rhombohedral PbBi₂HfO₆ (space group No. 146) by v2-sregTM => calculated band gap 2.36 eV
tetragonal Zn₂InSb₂ (space group No. 139), -1.2% isotropic strain within the (110) plane by HSE12s => calculated band gap 0.00 eV
orthorhombic Si₄H₁₁NO₂Te (space group No. 31) by TASK => calculated band gap 3.78 eV
MgCd3SSe3 (space group P3m1), -4.5% biaxial strain in the (0001) plane by HSE06 => calculated band gap 1.82 eV